Computed values

ZnMgSSe in R3m, no. 160, (11-20) slab, t_film = 4.0 Å / GGA-PBE / ionization potential 6.29 eV
Fe2Mn in Fmmm, no. 69, (001) slab, t_film = 17.8 Å / GGA-PBE / D(E) averaged from about 0.2 eV below to about 0.2 eV above EF 1.145 states/eV per atom / spin polarization near the Fermi level 37.69 % / highest spin moment of any atom 2.338 μB
HgSnSeTe in Pm, no. 6, As substitutional on Se (next to 1 Hg and 5 Sn), doped with 25% arsenic and biaxially strained by -1.6% in the (100) plane (tetragonal {100}) / rVV10 / lattice parameter a 4.366 angstrom / length of lattice vector b 4.261 angstrom / c lattice constant 12.33 angstrom / average distance from the dopant site to its 6 nearest neighbors 2.987 angstrom / change in average atomic volume -1.200 %
AlInP2 in Pmn2_1, no. 31 / r²SCAN / V/N 22.9 Å³/atom
LiBeAs in P4/nmm, P substituting for As, 1 in 8 / r²SCAN (remark: doubtful: it includes the strain energy of another functional's geometry) / substitutional energy -0.21 eV
Sc4SeTeS4, freestanding sheet / r²SCAN (remark: doubtful: it includes the strain energy of another functional's geometry) / formation energy per atom -1.80 eV per atom
rutile SnO2 in P42/mnm, (100) surface, 7.2 Å film / r²SCAN / surface energy σ 1.46 J/m²
Al9Nb2Ta in Immm, no. 71, (001) slab, t_film = 5.7 Å / r²SCAN / mean nearest-neighbour (NN) spacing 2.698 angstrom / film thickness t from the outermost nuclear positions 3.840 angstrom / shortest nearest-neighbor distance 2.682 angstrom
silicon (Si) in Ia-3, no. 206, (001) slab, 13.3 Å slab, dangling bonds saturated with H / GGA-PBE / CBM depth below vacuum 4.19 eV
TiZrSr2O6 in I4/m, no. 87 / GGA-PBEsol / formation energy per atom -3.30 eV per atom
Zn2Hg2BeTe5 in R3m, no. 160 / PET-MAD-S 1.6+D3(BJ) (machine-learned potential) / formation energy per atom -0.34 eV per atom
AgKBr2 in P-3m1, no. 164, (10-10) slab, t_film = 7.3 Å / PBE+D3 / ionization potential 5.42 eV
Al2Sc3N5 in Immm, no. 71, (010) slab, t_film = 4.4 Å / GGA-PBEsol / surface energy σ 1.19 J/m²
MoTaSe4 in P-6m2, no. 187, Nb substitutional on Ta, 1-in-4 replacement / optB88-vdW / D(E) averaged from about 0.4 eV below to about 0.4 eV above EF 0.376 states/eV per atom
HfTiSe2Te2 in Pm, sheet, 1 layer / r²SCAN+D3(BJ) / mean nearest-neighbour (NN) spacing 2.656 angstrom / out-of-plane distance between the outermost atoms 3.307 angstrom / lattice parameter a 3.760 angstrom / length of lattice vector b 6.507 angstrom
Ti6BSn2 in P-62m, Sb substituting for Sn, 1 in 6 / LDA / D(E) averaged from about 0.4 eV below to about 0.4 eV above EF 0.784 states/eV per atom
Ti2CdMgO6 in R3, no. 146 / PBE+U (remark: doubtful) / effective mass of electrons 2.25 m₀
Ag2NiSn in Pmn21 / PW91 (remark: doubtful: it includes the strain energy of another functional's geometry) / formation energy per atom 0.07 eV per atom
NiPtV in Imm2, no. 44, (010) slab, t_film = 5.5 Å / GGA-PBEsol (remark: doubtful: it includes the strain energy of another functional's geometry) / surface energy σ 3.10 J/m²
GeSi4C5 in P3m1, no. 156 / RPBE / computed maximum gap around the Fermi energy 1.392 eV / computed HOMO-LUMO gap 1.392 eV
TaTiSi4 in F222, no. 22, Sc substitutional on Ti, 1-in-6 replacement / r²SCAN / lattice parameter a 4.819 angstrom / length of lattice vector b 8.314 angstrom / c lattice constant 8.598 angstrom / average distance from the dopant site to its 14 nearest neighbors 2.871 angstrom / change in average atomic volume 1.087 %
SnAg3 in P-6m2, no. 187, Bi substitutional on Sn, 25% Bi doping / WC+SOC / D(E) averaged from about 0.4 eV below to about 0.4 eV above EF 0.309 states/eV per atom
Sn2GeSi in R3m, no. 160, (11-20) slab, 4.3 Å slab, dangling bonds saturated with H / r²SCAN+D3(BJ) / ionization potential 5.07 eV
niobium phosphide (NbP) in I4_1md, no. 109, (110) slab, t_film = 5.9 Å / GGA-PBE (remark: doubtful: it includes the strain energy of another functional's geometry) / surface energy σ 2.19 J/m²